Calculated properties

Sc2MoB6 in P6/mmm by PBEsol => minimum optical phonon frequency ω_min at the Γ point (imaginary modes negative) 266.2 cm⁻¹, phonon resistivity ρph perpendicular to c at T = 300 K 11.08 μΩ·cm, phonon contribution to the c-axis resistivity at 300 K 15.34 μΩ·cm, electron-phonon mass enhancement parameter λ 0.191, electron mean free path λ (300 K) 24.63 nm